DFT results

crystal; case; functional; remark; standard free energy change ΔG° at 25 °C [kJ/mol]
aqueous conversion of [Ce(H2PO4)(OH)(H2O)6]²⁺ (dodecahedral, singlet, ligand bound by 1 phosphoryl O, protonated at phosphoryl O ×2) to [Ce(H2PO4)(OH)(H2O)7]²⁺ (tricapped trigonal prismatic, singlet, ligand bound by 1 phosphoryl O, protonated at phosphoryl O ×2); "balanced by liquid water; ligand, in any protonation state: phosphate"; PBE0-D3(BJ)/SMD//B3LYP-D4 with no outer waters; not checked against measurements; 17.4
aqueous conversion of [WO2(C2H4NO2)(OH)(H2O)] (octahedral, singlet, ligand bound by 1 amine N and 1 carboxyl O) to [WO2(C2H5NO2)(OH)2(H2O)] (octahedral, singlet, ligand bound by 1 carboxyl O, protonated at amine N); "balanced by liquid water; ligand, in any protonation state: glycinate"; ωB97M-V/SMD//B3LYP-D4 with 12 explicit outer waters and a learned potential's vibrations; "not checked against measurements; unsure by about 10 kJ/mol"; 3.0
aqueous conversion of [Co(C2H4NO2)(H2O)4]²⁺ (octahedral, singlet, ligand bound by 1 amine N and 1 carboxyl O) to [Co(C2H4NO2)(H2O)5]²⁺ (octahedral, quintet, ligand bound by 1 carboxyl O); "balanced by liquid water; ligand, in any protonation state: glycinate"; PBE0-D3(BJ)/SMD//B3LYP-D4 with no outer waters; not checked against measurements; 18.5
aqueous conversion of [Ce(HO2)3(H2O)4]⁺ (roughly bicapped square antiprismatic, singlet, ligand bound by 3 O and 3 OH, protonated at coordinated O ×3) to [Ce(HO2)3(H2O)2]⁺ (dodecahedral, singlet, ligand bound by 3 O and 3 OH, protonated at coordinated O ×3); "balanced by liquid water; ligand, in any protonation state: peroxide"; ωB97M-V/SMD//B3LYP-D4 with no outer waters; not checked against measurements; 17.2
the aqueous conversion of [Ba(C2O4)(H2O)8] (tricapped trigonal prismatic, singlet, ligand bound by 1 carboxyl O) to [Ba(C2O4)(H2O)5] (capped trigonal prismatic, singlet, ligand bound by 2 carboxyl O); "balanced by liquid water; ligand, in any protonation state: oxalate"; ωB97M-V/SMD//B3LYP-D4 with no outer waters; not checked against measurements; -16.2
aqueous conversion of [CaF(H2O)7]⁺ (dodecahedral, singlet) to [CaF(H2O)5]⁺ (octahedral, singlet); balanced by liquid water; LC-ωPBE-D3(BJ)/SMD//B3LYP-D4 with no outer waters; not checked against measurements; -14.2
aqueous conversion of [MoO3F2(H2O)]²⁻ (distorted octahedral, singlet) to [MoO2F2(OH)2]²⁻ (octahedral, singlet); balanced by liquid water; ωB97M-V/SMD//B3LYP-D4 with no outer waters; not checked against measurements; 5.8
aqueous conversion of [Ga(C4H5O6)(H2O)5]²⁺ (octahedral, singlet, ligand bound by 1 carboxyl O, protonated at alcohol O ×2 and carboxyl O) to [Ga(C4H5O6)(H2O)4]²⁺ (octahedral, singlet, ligand bound by 1 alcohol OH and 1 carboxyl O, protonated at alcohol O, carboxyl O and coordinated alcohol O); "balanced by liquid water; ligand, in any protonation state: L-tartrate"; r2SCAN-D4/SMD//B3LYP-D4 with no outer waters; not checked against measurements; 10.3
aqueous conversion of [Al(C2H6O2)(H2O)5]³⁺ (octahedral, singlet, ligand bound by 1 alcohol OH, protonated at alcohol O and coordinated alcohol O) to [Al(C2H6O2)(H2O)4]³⁺ (octahedral, singlet, ligand bound by 2 alcohol OH, protonated at coordinated alcohol O ×2); "balanced by liquid water; ligand, in any protonation state: ethylene glycol"; r2SCAN-D4/SMD//B3LYP-D4 with no outer waters; not checked against measurements; 12.2
aqueous conversion of [Pb(NO3)(OH)(H2O)2] (roughly square pyramidal, singlet, ligand bound by 2 O) to [Pb(NO3)(OH)(H2O)] (seesaw, singlet, ligand bound by 2 O); "balanced by liquid water; ligand, in any protonation state: nitrate"; r2SCAN-D4/SMD//B3LYP-D4 with no outer waters; not checked against measurements; -4.6
aqueous conversion of [Ga(C2H4NO2)(H2O)4]²⁺ (octahedral, singlet, ligand bound by 1 amine N and 1 carboxyl O) to [Ga(C2H5NO2)(OH)(H2O)3]²⁺ (octahedral, singlet, ligand bound by 1 amine N and 1 carboxyl O, protonated at carboxyl O); "balanced by liquid water; ligand, in any protonation state: glycinate"; ωB97M-V/SMD//B3LYP-D4 with no outer waters; not checked against measurements; 20.6
aqueous conversion of [Ba(H2O)9]²⁺ (capped square antiprismatic, singlet) to [Ba(H2O)7]²⁺ (capped trigonal prismatic, singlet); balanced by liquid water; LC-ωPBE-D3(BJ)/SMD//B3LYP-D4 with no outer waters; not checked against measurements; -6.2